DFT results

1. the first transition state in the aqueous cleavage of the Si-H bond of SiH(GeH3)(OH)-H (a cluster model of SiGe) by HF, 3 further explicit waters, etchant at 1 mol/L, associative path; at this point: Si-F forms and 2 H transfers: B3LYP-D4/C-PCM distance between the central Si and the leaving H 1.482 Å, magnitude of the imaginary wavenumber 559 cm-1, length of the forming Si–F bond 1.948 Å, attack angle relative to the bond to the leaving group 83 deg
2. reaction Mo(CH2CHCH2)Cp(CO)2* → Mo(CH2CCH2)Cp(CO)2* + H* on Mo(321) precovered with 1.8 (Cp) per nm², 1.67 nm² surface supercell: harmonic transition-state theory on RPBE//rev-vdW-DF2 (remark: an adsorbate's ring lies on the surface, and has nearly left its metal; it may split as it lands; may be too fast, as any rise to the separated fragments isn't counted) log10 k$_{fwd}$ (s⁻¹) at 200 °C 3.8, log10 k$_{fwd}$ (s⁻¹) at 300 °C 5.5, log10 k$_{fwd}$ (s⁻¹) at 400 °C 6.8
3. a-In-Ga-O (cation ratio In:Ga = 1:5), Ga atom (bonded to 4 O; 3.88 Å from the defect) at interstitial H (charge -1; as H on metal; nearest metals Ga at 1.5 Å, Ga at 2.7 Å, Ga at 2.9 Å, In at 3.2 Å and Ga at 3.3 Å): r²SCAN (remark: not checked against measurements; a learned potential made the glass; usually not the lowest form at this charge; includes a lasting rearrangement of the glass; without the cell's charged background, about 0.2 eV higher per unit of positive charge; with the core hole its sign may differ) initial-state gallium 1s core-electron binding energy minus its mean value in the film without defects 0.47 eV, initial-state Ga 1s core-level binding energy shift relative to the same atom in the defect-free structure -0.09 eV
4. one Sn atom adsorbed on clean p(2×2)-reconstructed Si(100) with asymmetric dimers: r2SCAN+rVV10 shortest distance to an Si atom at the transition state of the lowest-barrier hop 2.73 Å, height above the topmost atom of the clean surface at the saddle point of the lowest-barrier hop 1.81 Å, Bader charge in the transition state (TS) of the easiest hop 0.47 e, abs(m$_{s}$) of the adatom from Hirshfeld partitioning, saddle point of the lowest-barrier hop 0.03 μ_B